Calculated properties

With GGA-PBEsol, we obtain for BaVO3 [P6_3/mmc, No. 194] (remark: the magnetic order is undecided) a magnetization M of 0.17 μ_B/atom. Calculations on TaAlB4 [P6/mmm, No. 191] with GGA-PBEsol yield a magnetization M of 0.00 μ_B/atom. Calculations on rhodium dioxide [I4/m, No. 87] with r²SCAN+rVV10 (remark: the magnetic order is undecided) yield a magnetization M of 0.00 μ_B/atom. With r²SCAN, we obtain for tantalum diboride [I4_1/amd, No. 141] a magnetization M of 0.00 μ_B/atom. Calculations on YPd2Au [P4/mmm, No. 123] with r²SCAN+rVV10 yield a magnetization M of 0.00 μ_B/atom. With r²SCAN, we obtain for FeNiAs6 [Pn-3, No. 201] a magnetization M of 0.00 μ_B/atom. Calculations on Pb4MnTi3O12 [I4mm, No. 107] with r²SCAN (remark: the magnetic order is undecided) yield a magnetization M of 0.15 μ_B/atom. With r²SCAN+rVV10, we obtain for Mg4HgZn3Te8 [P-4, No. 81] a magnetization M of 0.00 μ_B/atom. Calculations on antifluorite Be2B [Fm-3m] with GGA-PBEsol yield a magnetization M of 0.00 μ_B/atom. Calculations on YNb3O6 [Cm, No. 8] with r²SCAN yield a magnetization M of 0.00 μ_B/atom. Calculations on TiMoS4 [P-3m1, No. 164] with rev-vdW-DF2 yield a magnetization M of 0.00 μ_B/atom. With r²SCAN, we obtain for Ti2Mo2N3 [I4/mmm, No. 139] a magnetization M of 0.00 μ_B/atom.